The nitrogen-oxygen complex with each atom occupying its own nickel vacancy in an off-centre position in intermetallic NiAl (space group Pm-3m) (CsCl prototype, 108-site cell, N–O distance 2.65 Å vs 4.05 Å between their ideal sites, 2 host neighbors in common, N with 4 Al and 1 Ni neighbors, O with 4 Al and 1 Ni) was studied in r²SCAN, where its d_min(O-Al) equals 1.92 Å and its off-center displacement of O equals 1.22 Å. Within r²SCAN+rVV10 on rescaled r²SCAN geometries, the V_Al–H complex in titanium aluminum carbide Ti2AlC (space group P63/mmc) (remark: not checked against measurements) is found to have a common logarithm of the vacancy content per matrix atom that puts half of the H in H–vacancy complexes at 100 °C of -11.0, a common logarithm of the vacancy content per matrix atom that puts half of the H in H–vacancy complexes at 400 °C of -6.3 and a common logarithm of the vacancy content per matrix atom that puts half of the H in H–vacancy complexes at 800 °C of -4.0. Within RPBE on r²SCAN geometries, Ni migration by the vacancy mechanism in WSi2 (space group I4/mmm) (on W's site, paired with a vacancy of W) (remark: not checked against measurements; an upper bound; activation energies built on it missed their lab check) is found to have an Em in the (001) plane of 6.32 eV, an upper limit on the migration energy for diffusion in all three dimensions of 6.71 eV and a highest saddle-point energy for solute jumps, relative to the most stable solute–vacancy pair of 2.68 eV. A neutral O atom on N's site in clean GaN(10-10) surface under −3.0% in-plane strain (in-plane supercell area 1.24 nm²) was studied in HSE06-D3(BJ)//r²SCAN+rVV10 (remark: r2SCAN+rVV10 missed its lab check; includes a rearrangement of the surface; the reference has a trapped carrier, so it depends on that one's depth), where its E_seg (layer 6 → layer 2), negative if favorable equals -0.62 eV. zinc blende Al0.75Sc0.25N doped with 4.17% In on the cation sites (zero stress, one Al34Sc12In2N48 special quasirandom structure (SQS)) was studied in r²SCAN (remark: not checked against measurements), where its a equals 4.521 Å. Within transition-state theory on r²SCAN+rVV10, one H2O molecule in hydrogenated amorphous silicon carbon nitride (SiCN:H) with 39 at.% H (model composition Si36N22C28H54) (at the bottleneck of one simulation cell, centered 2 Å from the nearest atom of the unperturbed glass, shortest guest–host contact H···H 1.92 Å) (remark: not checked against measurements; the glass is a bond-switching model; for the intact gas, which may also react with the glass; uncertain by an order of magnitude or more; a real film may be far more permeable) is found to have a log_10 of the 200 °C dilute-gas permeability through that cell, expressed in mol s⁻¹ m⁻¹ Pa⁻¹ of -13.3 and a log_10 of the 400 °C dilute-gas permeability through that cell, expressed in mol s⁻¹ m⁻¹ Pa⁻¹ of -13.6. bixbyite-type In2O3(111) with 6.8 HCl per nm² adsorbed on the clean surface (1.78 nm² slab cell) was studied in r²SCAN+rVV10 (remark: a rebuilt layer, which a real surface needn't reach), where its average Bader charge on added Cl atoms coordinated to 1 In equals -0.61 e and its ⟨d(Cl–In)⟩ for added Cl bonded to 1 In equals 2.415 Å. Within RPBE ΔSCF on r²SCAN+rVV10 geometries, a Cl atom (bonded to Ta, and to Ir of the surface; one of 4 alike) of intact adsorbed TaCl5 on bare Ir(111) surface (at a coverage of 0.98/nm²) (remark: not checked against measurements) is found to have a Cl 2p3/2 XPS chemical shift from Cl in the 2.27 Å Cl–Ta bond of gas-phase TaCl5 (work function of the adsorbate-free surface added) of -2.47 eV. The C_Si–Ge_Si pair in quartz (SiO2) (space group P3221) (charge +1, spin 1/2, about C1 symmetry, nucleus: Si with 4 O at 1.61 Å, 4.12 Å from the atom with the most spin) was studied in DD-PBE0 on HSE06 geometries (remark: the isotropic part lacks core polarization), where its Si-29 contact hyperfine constant equals -0.61 MHz and its ²⁹Si anisotropic HFCC A_aniso (A∥ = A_iso + 2A_aniso) equals -0.31 MHz. Within r²SCAN + T-matrix and Boltzmann transport, Au_Zn in zinc indium gallium oxide ZnInGaO4 (space group R3m) (ordered structure, charge state +1, phonon-carrier scattering neglected, defect concentration 1×10²⁰ cm⁻³, directionally averaged) (remark: this method missed its lab check on dopants that give free carriers; the defect's scattering is probably a little low; the real, disordered material conducts heat much less well; probably a little high, from the phonon mesh) is found to have a relative lowering of the 300 K lattice thermal conductivity of 30 % and a defect contribution to the thermal resistivity at 300 K of 17 m K/kW. Within PBE0-D3(BJ)//ωB97X-D3(BJ), the gas-phase reaction WOCl4 + N2H4 → WO(NH2NH)Cl3 + HCl (remark: the same calculation in ωB97M-V missed its lab check on activation energies) is found to have an activation enthalpy at 298 K relative to the separated reactants on the singlet surface of -19.2 kJ/mol. A surface Cu atom (bonded to 9 Cu, and to Cl of the adsorbate; level with the adsorbate-free surface's top heavy atom; one of 4 alike) beside intact adsorbed MoCl5 on bare Cu(111) surface (at a coverage of 1.14/nm²) was studied in PBEsol ΔSCF on r²SCAN+rVV10 geometries (remark: its lab check passed, but had no case like this; may include a change of magnetic state), where its Fermi-referenced Cu 2p3/2 XPS binding energy calibrated to a single measured peak equals 932.60 eV and its ΔBE(Cu 2p3/2) vs. the substrate peak equals -0.22 eV.